| compound | system | functional | remark | result |
|---|---|---|---|---|
| octafluorocyclobutane adsorbed on bare Si(100), with buckled dimers (p(2×2)) | coverage 0.85 × 10¹⁴ cm⁻², molecular state | r2SCAN+rVV10 | at best metastable, as a reacted form is lower in r2SCAN+rVV10 | min. nonbonded d(F···Si), F in adsorbate, Si in surface 3.17 Å |
| octafluorocyclobutane adsorbed on bare α-quartz SiO2(0001), closed by siloxane bridges | coverage 0.70 × 10¹⁴ cm⁻², molecular state | r2SCAN+rVV10 | - | min. nonbonded d(F···Si), F in adsorbate, Si in surface 3.13 Å |
| CH3F adsorbed on a bare CoSi2(111) slab with a Si-Co-Si surface trilayer | coverage 0.91 × 10¹⁴ cm⁻², molecular state | r2SCAN+rVV10 | - | min. nonbonded d(F···Si), F in adsorbate, Si in surface 2.83 Å; largest Δd(C-F) on adsorption 0.012 Å; largest Δd(C-H) on adsorption -0.001 Å |